inverse Heusler Mn2CoGe (space group F-43m), Cu dopant on a Co site (Cu(Co)), site fraction 1/8 by DFT (r2SCAN) (remark: doubtful) => density of states within about 0.4 eV of the Fermi energy 0.527 states/eV per atom, near-E_F spin polarization -27.47 %, net spin magnetic moment per cell 63.71 μ_B, highest spin moment of any atom 3.839 μ_B
Sr2Pd4ZnP3 (space group C222) by DFT (PBEsol) => density of states within about 0.4 eV of the Fermi energy 0.474 states/eV per atom
Hf4Zr2AlAs2 (space group Amm2) by DFT (r2SCAN) => density of states within about 0.4 eV of the Fermi energy 0.351 states/eV per atom, Hill shear modulus 70.19 GPa, isotropic Young's modulus in the Voigt–Reuss–Hill (VRH) scheme 178.6 GPa, mixing energy relative to Zr6AlAs2 and Hf6AlAs2 in the P-62m structure 33.74 meV atom⁻¹, VRH Poisson's ratio 0.272, longitudinal sound speed in the polycrystalline material 4.735 km/s
Sr2AuGe3 (space group Fmmm), neutral Sr monovacancy (V(Sr)) (next to 4 Au and 8 Ge), 24 atoms/cell by DFT (r2SCAN) => density of states within about 0.4 eV of the Fermi energy 0.300 states/eV per atom
Ti9In3O2 (space group P-3m1), neutral In antisite on the Ti site (In(Ti)) (13-fold site), 28 atoms/cell by DFT (r2SCAN) => density of states within about 0.4 eV of the Fermi energy 0.899 states/eV per atom
Zr3InN (space group Cmcm), neutral Zr vacancy (15-fold site), 30-atom cell by HISS => density of states within about 0.4 eV of the Fermi energy 0.447 states/eV per atom
Lu5Si3 (space group P63/mcm) by hybrid DFT (HSE06) => density of states within about 0.4 eV of the Fermi energy 0.378 states/eV per atom
Mo4NiCuAl10 (space group Pmmm), Zn dopant on an Al site (Zn(Al)) (next to 6 Al, 2 Cu and 4 Mo), site fraction 1/20 by hybrid DFT (HSE06) => density of states within about 0.4 eV of the Fermi energy 0.097 states/eV per atom, near-E_F spin polarization -11.84 %, net spin magnetic moment per cell 2.204 μ_B, highest spin moment of any atom 0.945 μ_B
PuCoAl (space group P-62m) by DFT (r2SCAN) (remark: doubtful) => density of states within about 0.4 eV of the Fermi energy 1.278 states/eV per atom, near-E_F spin polarization 45.25 %, highest spin moment of any atom 4.671 μ_B
Pd7AuAl8 (space group Cm) by BEEF-vdW => density of states within about 0.4 eV of the Fermi energy 0.382 states/eV per atom
TaWMoP3 (space group Pmm2), neutral P monovacancy (V(P)) (site 6 of 6), 48 atoms/cell by hybrid DFT (HSE06) => density of states within about 0.4 eV of the Fermi energy 0.347 states/eV per atom
ordered Zr2Ta0.5Nb0.5Si2 (space group P4/m) by DFT-LDA => density of states within about 0.4 eV of the Fermi energy 0.465 states/eV per atom, mixing energy relative to Zr2TaSi2 and Zr2NbSi2 in the P4/mbm structure -0.274 meV atom⁻¹
Pd3S4 (space group Fd-3m) by DFT (PBEsol) => density of states within about 0.4 eV of the Fermi energy 0.434 states/eV per atom
ZrTa2N (space group P4/nmm), C substituting for N, 1 in 8 by DFT (PBEsol) => density of states within about 0.4 eV of the Fermi energy 0.635 states/eV per atom
Sr4Ca6Pd3Ir (space group P1) by DFT-LDA => density of states within about 0.4 eV of the Fermi energy 0.476 states/eV per atom
TiNb2Ga4 (space group I4/mmm), neutral Ga monovacancy (V(Ga)), 28 atoms/cell by SOGGA => density of states within about 0.4 eV of the Fermi energy 0.545 states/eV per atom